DFT results

[r2SCAN on r2SCAN+rVV10 geometries] hydroxylated m-HfO₂(1̄11) with terminal and bridging OH coverages of 2.3 and 2.3 nm⁻², surface Hf atom (bonded to 6 O, and to N of the adsorbate; 1.8 Å below the adsorbate-free surface's top heavy atom) beside intact adsorbed HNEtMe, areal coverage of 0.76 per square nanometer: ground-state QTAIM charge of Hf = 2.65 e, Bader atomic charge q(Hf) in the core-hole final state, hole charge counted = 2.77 e